{"formula": "cubic terbium iron phosphide Tb16FeP15", "sg": "Im-3m", "xc": "r²SCAN", "volume per atom [Å³ per atom]": 23.2}
{"formula": "Dy3CoGe3", "sg": "C2/m", "xc": "r²SCAN", "volume per atom [Å³ per atom]": 20.5}
{"formula": "tetragonal yttrium rhodium germanide YRh4Ge6", "sg": "I-42m", "xc": "r²SCAN", "volume per atom [Å³ per atom]": 17.5}
{"formula": "tetragonal Cu2HgSiTe4", "sg": "I-42m", "xc": "HSE06+D3", "volume per atom [Å³ per atom]": 26.7}
{"formula": "rhombohedral bismuth scandium gallium oxide Bi15Sc16GaO48", "sg": "R3", "xc": "r²SCANh", "volume per atom [Å³ per atom]": 13.4}
{"formula": "rhombohedral thallium scandium selenide TlSc4Se3", "sg": "R-3m", "xc": "r²SCAN", "volume per atom [Å³ per atom]": 21.5}
{"formula": "monoclinic Ti7Sn4 intermetallic", "sg": "Pm", "xc": "r²SCAN", "volume per atom [Å³ per atom]": 19.5}
{"formula": "honeycomb layered Na3Co2SbO6", "xc": "r²SCAN+U", "volume per atom [Å³ per atom]": 11.1}
{"formula": "monoclinic SiSeS", "sg": "P21/c", "xc": "r²SCAN+rVV10", "volume per atom [Å³ per atom]": 25.0}
{"formula": "perovskite InCrO3", "xc": "r²SCAN+U+rVV10", "volume per atom [Å³ per atom]": 10.4}
{"formula": "Tl-2234 (Tl2Ba2Ca3Cu4O12)", "xc": "r²SCAN+rVV10", "volume per atom [Å³ per atom]": 13.5}
{"formula": "rhombohedral Sr2Pb(AsO4)2", "sg": "R-3m", "xc": "GGA-PBEsol", "volume per atom [Å³ per atom]": 13.9}